Calculated properties

Calculations on V3Mn4Ge in Pmmm with r2SCAN + SOC yield a magnetic hardness parameter √(K/(μ₀M_s²)) of 0.65, an upper bound on (BH)_max of 56 kJ/m³ and a spin magnetization of 0.53 T.